First-principles data

formula; symmetry; system; functional; remark; result
tetragonal Cu2InAlSe4; I-4; point defect Cu_In, defect formation energy minimized over growth conditions; r²SCAN with HSE06 band edges; further charges may be stable; "defect formation energy at the valence band maximum (q = -1) 0.97 eV; defect formation energy at the valence band maximum (q = -2) 2.30 eV"
orthorhombic ordered Hg0.5Cd0.5Te; Pmn21; point defect N_Te, at (0, 0.42, 0.87) on Wyckoff site 2a, growth optimized to form this defect; r²SCAN+rVV10 with HSE06 band edges; -; "defect formation energy at the valence band maximum (q = +1) 4.40 eV; defect formation energy at the valence band maximum (q = 0) 4.03 eV; defect formation energy at the valence band maximum (q = -1) 4.06 eV"
tetragonal CdZnGe2P4; I-4; point defect C_P, defect formation energy minimized over growth conditions; r²SCAN with HSE06 band edges; -; "defect formation energy at the valence band maximum (q = +1) 3.22 eV; defect formation energy at the valence band maximum (q = 0) 3.02 eV; defect formation energy at the valence band maximum (q = -1) 3.05 eV"
parawollastonite (CaSiO3); P21/c; La on Ca's site, site 4e at 0.26 0.12 0.6, in the growth that favours it most; r²SCAN with HSE06 band edges; further charges may be stable; "defect formation energy at the valence band maximum (q = +1) -3.94 eV; defect formation energy at the valence band maximum (q = -1) 7.96 eV"